Simulation summary

Q: What does r²SCAN-L give for Se substituting for N (next to 2 Hf, 2 Nb and 2 Ti) in HfTi2NbN4 in Cmmm (1 in 16)?
A: The mean density of states in a window of roughly ±0.4 eV centred on EF is 0.376 states/eV per atom.

Task: estimate the DFT (LDA) result for neutral H at an interstitial site (H_i) in Heusler AlCo2Nb in Fm-3m, no. 225 (32 atoms/cell).
Answer: mean density of states in a window of roughly ±0.4 eV centred on EF 0.776 states/eV per atom, spin polarization around the Fermi energy -7.17 %, net magnetic moment of the simulation cell (spin only) 13.04 Bohr magnetons and maximum site-projected spin moment 0.859 Bohr magnetons

Q: What does DFT-HSE06 give for Cu2SiSe4 in I-42m?
A: The mean density of states in a window of roughly ±0.4 eV centred on EF is 0.592 states/eV per atom.

Q: What does DFT-HSE06 give for Sn3La4 in I-43d, no. 220 (remark: doubtful: the average over energy may be far from the value at the Fermi level itself, and can even change the other way)?
A: The mean density of states in a window of roughly ±0.4 eV centred on EF is 0.399 states/eV per atom.

Task: estimate the DFT-r2SCAN result for a Ta-for-Nb substitution (Ta_Nb) (3-fold site) in Nb4Ba5LiO15 in R-3m, no. 166 (1 in every 4 substituted).
Answer: mean density of states in a window of roughly ±0.4 eV centred on EF 0.150 states/eV per atom

Task: estimate the r²SCAN-L result for Rh3YB2 in P6/mmm, no. 191.
Answer: mean density of states in a window of roughly ±0.4 eV centred on EF 0.383 states/eV per atom

Q: What does DFT-PBEsol give for a Cu-for-Al substitution (Cu_Al) in B2 ruthenium monoaluminide (1 in every 16 substituted)?
A: The mean density of states in a window of roughly ±0.4 eV centred on EF is 0.810 states/eV per atom.

Q: What does DFT-r2SCAN give for a Zr-for-vanadium substitution (Zr_V) in Ni9VSc2 in P4/mmm, no. 123 (1 in every 4 substituted)?
A: The mean density of states in a window of roughly ±0.4 eV centred on EF is 0.730 states/eV per atom.

Task: estimate the HSE03 result for a Co-for-Pd substitution (Co_Pd) in NiPd4Fe3 in C2/m, no. 12 (1 in every 16 substituted) (remark: doubtful: the cells may be in different spin or electronic states, so their differences needn't come from the stated change).
Answer: mean density of states in a window of roughly ±0.4 eV centred on EF 0.334 states/eV per atom, spin polarization around the Fermi energy -41.46 %, net magnetic moment of the simulation cell (spin only) 50.12 Bohr magnetons and maximum site-projected spin moment 3.644 Bohr magnetons

Q: What does r²SCAN+SOC give for a neutral vacant Ca site (Va_Ca) in ordered Sr0.5Ca0.5Bi3 in P4/mmm, no. 123 (32 atoms/cell) (remark: doubtful)?
A: The mean density of states in a window of roughly ±0.4 eV centred on EF is 0.558 states/eV per atom.

Q: What does DFT-PBEsol give for Hf2Ge in I4/mcm, no. 140 (remark: doubtful)?
A: The mean density of states in a window of roughly ±0.4 eV centred on EF is 0.422 states/eV per atom.

Q: What does DFT-HSE06 give for ordered In0.2Ga0.8P0.4Sb0.6 in Cm, no. 8 (remark: doubtful: the average over energy may be far from the value at the Fermi level itself, and can even change the other way)?
A: The mean density of states in a window of roughly ±0.4 eV centred on EF is 0.009 states/eV per atom.